- Sc10As3Se3 (P-62m): DFT-r2SCAN ⟨V_Bader⟩(Sc) 13.7 Å³, ⟨V_Bader⟩(As) 29.5 Å³, ⟨V_Bader⟩(Se) 27.4 Å³